DFT results

Task: estimate the PBEsol on HSE06 geometries result for the oxygen interstitial adjacent to the vacancy (O_i–V_Si) in diamond cubic silicon (Fd-3m) (charge -1, spin 1/2, about C2v symmetry, nucleus: Si with 4 Si at 2.35 to 2.36 Å, 3.94 Å from the atom with the most spin, mean of 4 alike).
Answer: net spin within the atom's Voronoi cell 0.017 electrons